Compound  Case  Method  Remark  Result
Mo(110) (clean surface)  C atom (in C8H24N4Ta; bonded to 3 H and N; one of 8 alike) of the adsorbed product of the step Ta(NMe2)5 → Ta(NMe2)4* + NMe2*, coverage 0.89 × 10¹⁴ cm⁻²  r2SCAN+rVV10  the product may have lower forms  minimum bond distance r_min(C–H) 1.09 angstrom; C-H bond length (max) 1.10 angstrom; C–N bond length 1.45 angstrom; z − z(top heavy atom of the adsorbate-free surface) 5.3 angstrom
α-cristobalite SiO₂(101) surface with 4.9 Si-CH₃ groups per nm²  C atom (in C2H6N; bonded to 3 H and N; 0.2 Å above the adsorbate-free surface's top heavy atom; one of 2 alike) of reacted Sn(NMe2)4 (split into C7H21N3Sn (with CH3 from the slab, with no bond to the surface) and C2H6N (on Si)), coverage 0.61 × 10¹⁴ cm⁻²  r2SCAN+rVV10  other products may be lower  minimum bond distance r_min(C–H) 1.09 angstrom; C-H bond length (max) 1.10 angstrom; C–N bond length 1.46 angstrom
Ru(0001) (clean surface)  C atom (bonded to 2 H, N and C; one of 2 alike) of intact adsorbed SiMe3(NEt2), coverage 0.99 × 10¹⁴ cm⁻²  r2SCAN+rVV10  -  minimum bond distance r_min(C–H) 1.10 angstrom; C-H bond length (max) 1.11 angstrom; C–N bond length 1.49 angstrom; C-C bond distance 1.51 angstrom; z − z(top heavy atom of the adsorbate-free surface) 3.0 angstrom